{"compound": "cubic Ag2O", "space_group": "Pn-3m", "system": "(111) surface, 8.1 Å film", "method": "PBE+D4", "electron affinity [eV]": 4.58}
{"compound": "tetragonal scheelite BiVO4(001) slab", "system": "11.6 Å film", "method": "LDA", "electron affinity [eV]": 5.43}
{"compound": "rhombohedral YCoO3(11-20) slab", "space_group": "R-3c, no. 167", "system": "10.7 Å film", "method": "PBEsol", "electron affinity [eV]": 5.11}
{"compound": "trigonal MgZnSe2(11-20) slab", "space_group": "P3m1, no. 156", "system": "10.4 Å film", "method": "PBE0@PBE", "electron affinity [eV]": 3.02}